DFT results

* orthorhombic CoWP in Pnma, +3% strain applied along the [010] axis: PW91 density of states within about 0.4 eV of the Fermi energy 0.598 states/eV per atom, E_strain 7.701 meV/atom, tension-positive uniaxial stress 7.079 GPa
* tetragonal Zn5S2SeTe2 in I-4m2: LDA orientationally averaged effective hole mass (harmonic average) 0.267 m_e, Hill shear modulus 26.57 GPa, modulus of elasticity (Hill average) 71.61 GPa, elastic stiffness coefficient c11 122.1 GPa, elastic stiffness coefficient c12 45.92 GPa
* tetragonal Sr2TiNbO6 in P4/mmm, under biaxial strain of -1.5% in the (001) plane: PBE a-axis length 3.947 Å, c 8.081 Å, calculated density 5.435 g cm⁻³, mean nearest-neighbor separation 2.133 Å, shortest Nb–X distance (X in the first shell) 1.973 Å, largest Nb–ligand distance in the first coordination shell 2.028 Å
* tetragonal Rb2Cr4O9 in P4_2/m: r2SCAN net spin moment 0.53 μ_B/atom
* trigonal ordered GaSe0.5S0.5 in P3m1: LDA (remark: doubtful: it includes the strain energy of another functional's geometry) formation energy per atom -0.61 eV atom⁻¹
* tetragonal CrMoO6 in P4/mmm: MACE-MPA-0 (machine-learned potential) mean atomic volume 13.7 Å³ per atom
* tetragonal MgAlCH in P4/mmm, +1.5% strain applied along the [110] axis: RPBE computed band gap 0.00 eV
* tetragonal Cs2Ag2TiS4 in P4_2/mcm: PBEsol lowest zone-centre optic mode frequency (negative when imaginary) 30.18 cm^-1, ε_∞ (isotropic average) 5.160, zero-frequency electronic refractive index (directional average) 2.272
* orthorhombic HfVB2 in Pmn2_1: LDA density of states within about 0.2 eV of the Fermi energy 0.414 states/eV per atom
* cubic Ni3Si in Pm-3m: MS2 mean carrier speed at the Fermi energy 1.795 10⁵ m/s
* MoSn4S10 in P-3m1, at 2 GPa: vdW-DF-cx mean atomic volume 20.5 Å³ per atom
* tetragonal Cs2SrSnCl6 in P4/mmm: PBEsol (remark: without LO-TO splitting) ω_max(Γ) 254 cm^-1
* orthorhombic ordered Zr0.5Ti0.5Si in Pmn2_1, under biaxial strain of +1.2% in the (001) plane: PBE largest Si–ligand distance in the first coordination shell 2.958 Å, ε_⊥ (normal to the (001) plane) -0.607 %
* trigonal MnFe5 in P-3m1, under biaxial strain of -0.75% in the (0001) plane: MEAM (force field) E_strain 1.439 meV/atom, mean in-plane stress σ_∥ (positive = tensile) -2.637 GPa
* monoclinic Mg3V5Fe in C2: PBE net spin moment 0.08 μ_B/atom
* monoclinic ordered In0.75Al0.25N in Cm, under biaxial strain of +1.5% in the (001) plane: r2SCAN largest N–ligand distance in the first coordination shell 2.230 Å, ε_⊥ (normal to the (001) plane) -1.383 %
* CdSiCO in P3m1: MACE-MPA-0 (machine-learned potential) formation energy per atom 0.05 eV atom⁻¹
* monoclinic ScTaCl8 in P2, [010]–[100] shear strain: +6.75%: r2SCANh computed band gap 3.04 eV
* delafossite CuRhO2: GW (G₀W₀@PBE) computed E_g^dir 1.886 eV
* rhombohedral LiMn3Fe2O8 in R3m, 1.5 GPa: PBEsol relative volume variation -0.766 %
* trigonal ordered MoS1.5Te0.5 in P3m1, +4.5% strain along [0001], no Poisson relaxation: PET-OMAD-S+D3(BJ) (machine-learned potential) E_strain 8.707 meV/atom, tension-positive uniaxial stress 3.039 GPa
* rhombohedral Mg2Cd4ZnS7 in R-3m, under biaxial strain of +2% in the (0001) plane: PBE a-axis length 3.866 Å, c 64.33 Å, calculated density 4.714 g cm⁻³, mean nearest-neighbor separation 2.689 Å, shortest Cd–X distance (X in the first shell) 2.740 Å, largest Cd–ligand distance in the first coordination shell 2.759 Å
* 24R-SiC in R3m, under biaxial strain of -0.75% in the (0001) plane: Tersoff (force field) E_strain 2.193 meV/atom, mean in-plane stress σ_∥ (positive = tensile) -4.713 GPa
* TaMoSe4, 2D form, under an in-plane biaxial strain of +1.2%: PBE workfunction 5.58 eV
* α-Ga: LDA density of states within about 0.2 eV of the Fermi energy 0.218 states/eV per atom
* BaHI in P4/nmm, +1.12% shear strain between [100] and [001]: HSE06 computed band gap 3.82 eV
* tetragonal LaYAl2O6 in P4/mmm, +1.6% strain applied along the [001] axis: SevenNet-l3i5 (machine-learned potential) E_strain 1.982 meV/atom, tension-positive uniaxial stress 3.715 GPa
* cubic AlSb in F-43m: GW (G₀W₀@PBE) computed band gap 1.63 eV; vs measured: band gap 1.65 eV (300 K)
* HfTe5 in Cmcm, +2% biaxial strain in the (010) plane, other dimensions held: PBE+D3(BJ) mean nearest-neighbor separation 2.894 Å, shortest Te–X distance (X in the first shell) 2.779 Å, largest Te–ligand distance in the first coordination shell 3.571 Å
* hexagonal antiperovskite NaBa3N: PBEsol formation energy per atom -0.37 eV atom⁻¹
* hexagonal ordered SrZn2.5Cd2.5 in P-6m2: PET-OMat-S (machine-learned potential) B_0 43 GPa
* monoclinic Pb3ZrTi2O9 in Cm, under biaxial strain of +1% in the (001) plane: PBEsol a-axis length 10.17 Å, cell parameter along the b axis 5.668 Å, c 6.932 Å, calculated density 7.923 g cm⁻³, mean nearest-neighbor separation 2.014 Å, shortest Zr–X distance (X in the first shell) 1.969 Å